Simulation summary

We ran DD-PBE0 on r²SCAN geometries on an additional calcium atom in the amorphous Ta3N5 matrix (charge +2, Fermi level at mid-gap, mean over cells' lowest sites) (remark: not checked against measurements; a learned potential made the glass) and found that its solution energy (against a free Ca atom) is -6.67 eV. When the point defect Rh_i in niobium diboride (P6/mmm) is calculated with optB86b-vdW on r²SCAN geometries (remark: not checked against measurements; it pushes an atom of B off its site), the solution energy (against bulk Rh) is 5.93 eV. When Hf on Ni's site in NiSi (Pnma) (rich limits set by the pure elements or spontaneous vacancies, ignoring other compounds) is calculated with PBEsol on r²SCAN geometries (remark: not checked against measurements), the solution energy (Ni-rich, Hf from bulk Hf) is 2.39 eV and the solution energy (Si-rich, Hf from bulk Hf) is 1.21 eV. We ran PBEsol on r²SCAN geometries on the point defect Mn_V in vanadium nitride (P-6m2) (remark: not checked against measurements) and found that its solution energy (against bulk Mn and bulk V) is 1.92 eV. When an extra Mn atom in hydrogenated amorphous silicon carbonitride (SiCN:H) with 39% H (charge +3, Fermi level at mid-gap, mean over cells' lowest sites) is calculated with DD-PBE0 on r²SCAN geometries (remark: not checked against measurements; the glass is a bond-switching model; charge or spin leaves the guest in some cells; an electronic state is unsure; the glass settled further in some cells), the solution energy (against a free Mn atom) is 2.97 eV. When the point defect Sb_Zr in zirconium nitride (Fm-3m) is calculated with RPBE on r²SCAN geometries (remark: not checked against measurements), the solution energy (against bulk Sb and bulk Zr) is 6.68 eV. We ran RPBE on rescaled r²SCAN geometries on the point defect Br_i in tungsten (Pm-3n) (most stable site, Br next to 5 W, Br taken from HBr with release of H2) (remark: not checked against measurements) and found that its solution energy (without zero-point energy) is 9.55 eV and its solution energy (with zero-point energy from r2SCAN) is 9.58 eV. We ran DD-PBE0 on r²SCAN geometries on an additional gallium atom in the amorphous ZrO2 matrix (charge +1, Fermi level at mid-gap, mean over cells' lowest sites) (remark: not checked against measurements; a learned potential made the glass) and found that its solution energy (against a free Ga atom) is -2.45 eV. When the point defect Os_C in dimolybdenum carbide (Pbcn) is calculated with PBEsol on r²SCAN geometries (remark: not checked against measurements), the solution energy (against bulk Os and diamond) is 5.96 eV. When the point defect Be_Al in purple plague (Fm-3m) (rich limits set by the pure elements or spontaneous vacancies, ignoring other compounds) is calculated with PBEsol on r²SCAN geometries (remark: not checked against measurements), the solution energy (Au-rich, Be from bulk Be) is 0.25 eV and the solution energy (Al-rich, Be from bulk Be) is 0.93 eV. When the point defect In_i in titanium diboride (P6/mmm) is calculated with PBEsol on r²SCAN geometries (remark: not checked against measurements; may not be converged with the cell's size; it pushes an atom of B off its site), the solution energy (against bulk In) is 13.35 eV. We ran r²SCAN on a single Ca atom inserted into the a-Si:H network at 10 at.% H (charge +2, Fermi level at mid-gap, mean over cells' lowest sites) (remark: not checked against measurements; a learned potential made the glass; the glass settled further in some cells) and found that its solution energy (against bulk Ca) is -1.35 eV and its solution energy (against a free Ca atom) is -3.45 eV. We ran optB86b-vdW on r²SCAN geometries on the point defect Zn_C in ditungsten carbide (P-31m) (the lowest of the inequivalent sites) (remark: not checked against measurements) and found that its solution energy (against bulk Zn and diamond) is 4.18 eV. When the point defect Fe_Hf in hafnium carbide (Fm-3m) (rich limits set by the pure elements or spontaneous vacancies, ignoring other compounds) is calculated with RPBE on r²SCAN geometries (remark: not checked against measurements), the solution energy (Hf-rich, Fe from bulk Fe) is 3.91 eV and the solution energy (C-rich, Fe from bulk Fe) is 2.79 eV. We ran r²SCAN on the point defect Pd_Ni in Ni-Al compound Ni2Al3 (P-3m1) (remark: not checked against measurements) and found that its solution energy (against bulk Pd and bulk Ni) is -0.21 eV. We ran PBEsol on r²SCAN geometries on a vanadium interstitial in ditantalum nitride (P-31m) (remark: not checked against measurements) and found that its solution energy (against bulk V) is 6.61 eV.